Calculated properties

Fe3 Mn1 N1 (space group Pm-3m, No. 221)
functional: TPSS
D(E) averaged from about 0.2 eV below to about 0.2 eV above E<sub>F</sub>: 0.596 states/eV per atom
spin polarization around the Fermi energy: -43.46 %
largest atomic spin magnetic moment: 3.650 μ_B

PtNiGeSi (space group Pmn21)
functional: PBEsol
D(E) averaged from about 0.2 eV below to about 0.2 eV above E<sub>F</sub>: 0.282 states/eV per atom

Mo1 N2 Ta1 (space group P-3m1, No. 164), +1.6% biaxial strain in the (10-10) plane
functional: BLYP
D(E) averaged from about 0.2 eV below to about 0.2 eV above E<sub>F</sub>: 0.448 states/eV per atom
Fermi velocity averaged over the Fermi surface: 5.437 10⁵ m/s
strain-induced change in total energy: 10.51 meV per atom
mean in-plane stress σ<sub>∥</sub> (positive = tensile): 9.518 GPa

α-Ti (space group P63/mmc), +2.25% uniaxial strain along [0001]
functional: PBE
D(E) averaged from about 0.2 eV below to about 0.2 eV above E<sub>F</sub>: 1.126 states/eV per atom
Fermi velocity averaged over the Fermi surface: 2.622 10⁵ m/s
strain-induced change in total energy: 4.028 meV per atom
σ<sub>uniaxial</sub> (tensile > 0): 3.285 GPa

LiCo2GaO4 (space group C2/m), at 8 GPa
functional: PBEsol
remark: doubtful
D(E) averaged from about 0.2 eV below to about 0.2 eV above E<sub>F</sub>: 0.150 states/eV per atom

Ni1 Pt1 Si2 (space group Pmn2<sub>1</sub>, No. 31)
functional: SCAN
D(E) averaged from about 0.2 eV below to about 0.2 eV above E<sub>F</sub>: 0.256 states/eV per atom

NbMoO5 (space group Amm2)
functional: PBE
remark: doubtful
D(E) averaged from about 0.2 eV below to about 0.2 eV above E<sub>F</sub>: 0.241 states/eV per atom

Co3 Fe4 Ni1 (space group Cmmm, No. 65), -1.5% biaxial strain in the (001) plane, other dimensions held
functional: PBEsol
D(E) averaged from about 0.2 eV below to about 0.2 eV above E<sub>F</sub>: 1.004 states/eV per atom
spin polarization around the Fermi energy: -71.24 %
largest atomic spin magnetic moment: 2.635 μ_B

C2 Nb1 V1 (space group P-6m2, No. 187), -3% biaxial strain in the (0001) plane
functional: PBE
D(E) averaged from about 0.2 eV below to about 0.2 eV above E<sub>F</sub>: 0.774 states/eV per atom
Fermi velocity averaged over the Fermi surface: 3.020 10⁵ m/s
spin polarization around the Fermi energy: 0.35 %
largest atomic spin magnetic moment: 0.437 μ_B
strain-induced change in total energy: 37.90 meV per atom
mean in-plane stress σ<sub>∥</sub> (positive = tensile): -19.03 GPa

RuPdZn2 (space group Pmm2), -0.5% biaxial strain in the (010) plane
functional: PBE
D(E) averaged from about 0.2 eV below to about 0.2 eV above E<sub>F</sub>: 0.689 states/eV per atom
Fermi velocity averaged over the Fermi surface: 3.779 10⁵ m/s

Ba2 Mo1 O6 Ti1 (space group Fm-3m, No. 225)
functional: vdW-DF2
D(E) averaged from about 0.2 eV below to about 0.2 eV above E<sub>F</sub>: 0.422 states/eV per atom

TaSe2 (space group P63/mmc), on the lattice of TaS2
functional: LDA
D(E) averaged from about 0.2 eV below to about 0.2 eV above E<sub>F</sub>: 0.645 states/eV per atom

Ge1 Hf1 Si1 (space group Fdd2, No. 43), on the lattice of TiGeSi
functional: PBE
D(E) averaged from about 0.2 eV below to about 0.2 eV above E<sub>F</sub>: 0.287 states/eV per atom

Ag1 Pt1 Zr2 (space group P4/mmm, No. 123), on the lattice of Zr2PtCu
functional: PBEsol
D(E) averaged from about 0.2 eV below to about 0.2 eV above E<sub>F</sub>: 0.927 states/eV per atom
Fermi velocity averaged over the Fermi surface: 4.188 10⁵ m/s

In4 N1 Sb3 (space group P3m1, No. 156)
functional: PBE
D(E) averaged from about 0.2 eV below to about 0.2 eV above E<sub>F</sub>: 0.208 states/eV per atom

ThCu2Sn2 (space group P4/nmm)
functional: r2SCAN+SOC
D(E) averaged from about 0.2 eV below to about 0.2 eV above E<sub>F</sub>: 0.252 states/eV per atom

Ag4CuAl5 (space group P-6m2), -0.75% uniaxial strain along [0001]
functional: PBEsol
D(E) averaged from about 0.2 eV below to about 0.2 eV above E<sub>F</sub>: 0.262 states/eV per atom
σ<sub>uniaxial</sub> (tensile > 0): -1.318 GPa

Co1 Mn1 Ni1 (space group P3m1, No. 156), +3% biaxial strain in the (0001) plane
functional: r²SCAN
D(E) averaged from about 0.2 eV below to about 0.2 eV above E<sub>F</sub>: 0.979 states/eV per atom
Fermi velocity averaged over the Fermi surface: 2.286 10⁵ m/s
spin polarization around the Fermi energy: -56.18 %
largest atomic spin magnetic moment: 3.186 μ_B

Ge2 In2 Te5 (space group P-3m1, No. 164)
functional: rVV10
remark: doubtful
D(E) averaged from about 0.2 eV below to about 0.2 eV above E<sub>F</sub>: 0.205 states/eV per atom

B1 Ge2 Nb1 (space group R3m, No. 160), at 15 GPa
functional: PBEsol
D(E) averaged from about 0.2 eV below to about 0.2 eV above E<sub>F</sub>: 0.315 states/eV per atom
Fermi velocity averaged over the Fermi surface: 6.706 10⁵ m/s

Hf1 N2 V1 (space group P-6m2, No. 187), +1.2% biaxial strain in the (0001) plane
functional: LDA
D(E) averaged from about 0.2 eV below to about 0.2 eV above E<sub>F</sub>: 0.485 states/eV per atom
Fermi velocity averaged over the Fermi surface: 3.275 10⁵ m/s
strain-induced change in total energy: 5.463 meV per atom
mean in-plane stress σ<sub>∥</sub> (positive = tensile): 7.116 GPa

Bi1 Ge2 S5 Sb1 (space group R3m, No. 160)
functional: vdW-DF-cx
D(E) averaged from about 0.2 eV below to about 0.2 eV above E<sub>F</sub>: 0.135 states/eV per atom

La1 Rh1 Si3 (space group I4mm, No. 107), +3.6% shear strain between [100] and [001]
functional: PBE
D(E) averaged from about 0.2 eV below to about 0.2 eV above E<sub>F</sub>: 0.354 states/eV per atom
strain-induced change in total energy: 4.832 meV per atom
shear stress: 2.393 GPa

cubic perovskite bismuth iron oxide
functional: LAK
D(E) averaged from about 0.2 eV below to about 0.2 eV above E<sub>F</sub>: 0.197 states/eV per atom
spin polarization around the Fermi energy: 4.92 %
largest atomic spin magnetic moment: 4.196 μ_B
measured: BiFeO3 (perovskite, R3c): ordered moment 3.7 μB (for Fe, neutron diffraction)